Calculated properties

LiYCo2F8 (I422) | PBE+U | formation energy -3.1 eV per atom